{"compound": "eta-Ti3N2", "space_group": "R-3m", "method": "DFT (PBEsol)", "C33 [GPa]": 423.6, "C44 [GPa]": 62.92, "Hill-averaged Poisson ratio": 0.301, "polycrystalline P-wave velocity [km/s]": 8.152, "transverse wave speed cT in a polycrystalline solid [km/s]": 4.352, "Debye temperature ΘD from the average sound velocity [K]": 652.2}
{"compound": "Ti2Ir2Au", "space_group": "P4/mbm", "system": "Pd on the Ir site (PdIr), 1/12 substitution", "method": "r2SCAN meta-GGA", "unit-cell parameter a [Å]": 7.367, "c lattice constant [Å]": 2.934, "average nearest-neighbor distance at the 11-coordinate dopant site [Å]": 2.761, "relative change in volume per atom [%]": 0.199}
{"compound": "AgF2", "space_group": "Pbcn", "method": "r2SCAN meta-GGA", "unit-cell parameter a [Å]": 5.542, "cell length b [Å]": 10.48, "c lattice constant [Å]": 5.709, "D_calc [g/cm³]": 5.843, "avg. NN distance rNN [Å]": 2.088, "shortest interatomic distance [Å]": 2.062, "measured": "AgF2 (orthorhombic, Pbca): density = 5.942 g/cm³"}
{"compound": "Cd3Ga2HfO8", "space_group": "Cm", "system": "neutral antisite Hf on the Cd sublattice (HfCd) (site 3 of 3), 28-atom supercell, elemental reference states", "method": "MACE-MPA-0+D3(BJ) (machine-learned potential)", "formation energy [eV]": -4.79}
{"compound": "Pd7SiAl8", "space_group": "I4/mmm", "system": "small pair separation", "method": "r2SCAN+SOC", "remark": "doubtful: it includes the strain energy of another functional's geometry", "pair binding energy (negative = bound) [eV]": 0.453}
{"compound": "Ca2Ag3Ga4Al", "space_group": "P-4m2", "system": "neutral vacancy on the Ag sublattice (VAg) (8-fold site), 30-atom supercell, elemental reference states", "method": "DFT-LDA", "remark": "doubtful: it includes the strain energy of another functional's geometry", "formation energy [eV]": 1.50}
{"compound": "InBP2", "space_group": "R3m", "method": "r2SCAN meta-GGA", "electronic density of states near the Fermi level (within about 0.4 eV) [states/eV per atom]": 0.060}
{"compound": "V2Pt9Au", "space_group": "P4/mmm", "system": "neutral vacancy on the Pt sublattice (v(Pt)) (site 3 of 4), 24-atom supercell, elemental reference states", "method": "AM05", "remark": "doubtful: it includes the strain energy of another functional's geometry", "formation energy [eV]": 2.01}
{"compound": "MgMnPt2", "space_group": "P4/mmm", "method": "r2SCAN meta-GGA", "remark": "not the ground state", "electronic density of states near the Fermi level (within about 0.4 eV) [states/eV per atom]": 0.240, "spin polarisation near the Fermi level [%]": -24.07, "max. atomic spin moment ms [Bohr magnetons]": 4.097}
{"compound": "CaPdRuGe2", "space_group": "I-4m2", "system": "Cu on the Pd site (CuPd), 1/5 substitution", "method": "HSE06 hybrid DFT", "electronic density of states near the Fermi level (within about 0.4 eV) [states/eV per atom]": 0.303}
{"compound": "Ag15HgAl8", "space_group": "C2/m", "method": "rev-vdW-DF2", "electronic density of states near the Fermi level (within about 0.4 eV) [states/eV per atom]": 0.257}
{"compound": "Cs2MnBr6", "system": "(111)-oriented film, approximately 12 Å thick, indexed in the ordered unit cell, with Tl on the outermost Cs sites", "method": "N12-SX", "theoretical bandgap energy [eV]": 1.94}
{"compound": "CdZn6O7", "space_group": "C2", "system": "N on the O site (NO) (site 1 of 4), 14.3% N doping", "method": "PBEsol+D3(BJ)", "net μ_spin per cell [Bohr magnetons]": 1, "max. atomic spin moment ms [Bohr magnetons]": 0.524}
{"compound": "Ca2Rh3Al", "space_group": "R-3m", "system": "neutral vacancy on the Al sublattice (VAl), 24-site supercell", "method": "SOGGA", "electronic density of states near the Fermi level (within about 0.4 eV) [states/eV per atom]": 0.792}
{"compound": "Y3AlN4", "space_group": "Pm-3m", "method": "PET-OMat-S (machine-learned potential)", "heat of formation [eV atom⁻¹]": -1.38}
{"compound": "Ni2SSe3", "space_group": "C2/m", "method": "r2SCAN+D3(BJ)", "electronic density of states near the Fermi level (within about 0.4 eV) [states/eV per atom]": 0.435}
{"compound": "ScCu3Ga2", "space_group": "P63/mmc", "system": "Ti on the Sc site (TiSc), 1/6 substitution", "method": "r2SCAN meta-GGA", "unit-cell parameter a [Å]": 4.131, "c lattice constant [Å]": 11.57, "average nearest-neighbor distance at the 14-coordinate dopant site [Å]": 2.841, "relative change in volume per atom [%]": -1.158}
{"compound": "Ge8S3Te5", "space_group": "Cm", "system": "neutral interstitial Li (Li(i)), 32-site supercell", "method": "DFT (PBEsol)", "greatest distance moved by any host atom [Å]": 0.611}
{"compound": "SrAuAg2 (11-20)", "space_group": "R3m", "system": "d_slab = 7.0 Å", "method": "MS0", "electronic density of states near the Fermi level (within about 0.2 eV) [states/eV per atom]": 0.357}
{"compound": "ZrAu2Al", "space_group": "Fm-3m", "system": "(110) surface, 9.3 Å film", "method": "HSEsol", "electronic density of states near the Fermi level (within about 0.2 eV) [states/eV per atom]": 0.492}
{"compound": "Ba3Ti2O6 (101)", "space_group": "I4/mmm", "system": "d_slab = 11.7 Å", "method": "HSE06 hybrid DFT", "WF [eV]": 2.03}
{"compound": "Zr2TaWC4", "space_group": "P2/m", "system": "Mo on the Ta site (MoTa), 1/4 substitution", "method": "MACE-MPA-0 (machine-learned potential)", "energy of substitution [eV]": 1.58}
{"compound": "Tl2ZrS3", "space_group": "P21/m", "system": "neutral vacancy on the S sublattice (VS) (3-fold site), 24-atom supercell, elemental reference states", "method": "HSE06 hybrid DFT", "remark": "doubtful: it includes the strain energy of another functional's geometry", "formation energy [eV]": 3.70}
{"compound": "Ba3Au8Sn3", "space_group": "C2/m", "method": "DFT (PBEsol)", "B0 [GPa]": 68}